Calculated properties

Compound; Space group; System; Functional; Remark; Result
amorphous SiO_x network with stoichiometry x = 1.75 (represented by Si₄₀O₇₀); -; reaction Si-Si + HF → Si-F + H-Si of one molecule with one Si-Si bond, at one 2.37 Å bond picked for a low transition state, with the attacked Si bonded to 3 O and 1 Si, and the leaving Si to 3 O and 1 Si at angles of 107°, 110° and 112° to the bond, in the product; r2SCAN+rVV10; the glass is a bond-switching model; "Bader charge of the attacked Si 3.28 e; Bader charge of the leaving Si 3.13 e; Bader charge of the molecule's F -0.86 e; Bader charge of the transferred H -0.67 e"
a-InGaZnO (In:Ga:Zn = 1:1:4); -; O atom (neighbours Zn at 1.96 Å (which has 4 O), Zn at 1.98 Å (4 O), Zn at 2.02 Å (4 O), Zn at 2.07 Å (5 O)), quenched sample no. 4, free of defects, convolved with a 1 eV broadening function, energies calibrated on the observed peak of ZnO; r2SCAN with a full core hole; "such values missed their lab check; a learned potential made the glass"; "onset of the O K-edge absorption (where the cross-section reaches 0.25 Mb) 531.93 eV; centroid of the O K-edge absorption (over 528 to 548 eV) 538.51 eV; peak energy of the O K-edge absorption (1st of 4 peaks) 534.6 eV; peak energy of the O K-edge absorption (2nd of 4 peaks) 538.0 eV; peak energy of the O K-edge absorption (3rd of 4 peaks) 540.9 eV; peak energy of the O K-edge absorption (4th of 4 peaks) 544.3 eV"
gas-phase dissociative ionization e⁻ + SiMe(NH2)3 → Si(NH2)3 + CH3⁺ + 2 e⁻; -; -; ωB97M-V//ωB97X-D3(BJ); not checked against measurements; thermochemical threshold energy at 0 K 13.83 eV
wurtzite ZnO; P63mc; Cu migration by the vacancy mechanism, path: the lowest for long-range travel within one plane, on Zn's site, paired with a vacancy of Zn, charge -2; HSE06; "a rival form or path lies close; the supercell may bias an open shell's anisotropy; not checked against measurements"; "slope of the migration barrier with tensile biaxial strain in the (001) plane 88 meV/%; slope of the migration barrier with tensile strain under uniaxial stress along [100] (minimum over orientations) -15 meV/%; slope of the migration barrier with tensile strain under uniaxial stress along [100] (maximum over orientations) 98 meV/%"
amorphous Si₂₈B₂₄N₅₄C₈H₁₀ cell representing SiBCN with 8 at.% H; -; one NH3 molecule, lowest-energy interstitial site of one cell, centre 1.88 Å from the nearest pristine host atom, shortest contact with the host N···B 1.57 Å, static configuration; r2SCAN+rVV10; "the glass is a bond-switching model; for the intact gas, which may also react with the glass"; "harmonic wavenumber of the guest with the glass held still (7th highest mode) 1000 cm-1; harmonic wavenumber of the guest with the glass held still (8th highest mode) 880 cm-1; harmonic wavenumber of the guest with the glass held still (9th highest mode) 620 cm-1; harmonic wavenumber of the guest with the glass held still (10th highest mode) 360 cm-1; harmonic wavenumber of the guest with the glass held still (11th highest mode) 310 cm-1; harmonic wavenumber of the guest with the glass held still (12th highest mode) 280 cm-1"
monoclinic ZrO₂; P2₁/c; point defect Mo_{Zr}, net magnetization 2 μB (q = 0), 3 μB (q = -1); DD-r2SCAN; such barriers missed their lab check, and real ones can be far lower; Marcus capture barrier (electron capture at charge 0) 0.04 eV
gas-phase reaction Ti(C5Me5)(OMe)3 + HF → Ti(C5Me5)F(OMe)2 + MeOH; -; -; PBE0-D3(BJ); "not checked against measurements; the reactants first form a complex; the barrier from the reactants' complex may be much higher"; "activation enthalpy at 298 K (one step, from separated reactants) -26.0 kJ/mol; activation entropy at 298 K and 1 bar (one step, from separated reactants) -169 J/(mol K)"
clean Ru(0001); -; O atom (bonded to 3 Ru of the surface) of adsorbed atomic O, surface coverage 0.99 nm⁻²; PBEsol ΔSCF on r2SCAN+rVV10 geometries; not checked against measurements; core-level O 1s binding-energy shift (relative to O bonded to 2 H in gaseous H2O, after adding the adsorbate-free surface's work function) -4.08 eV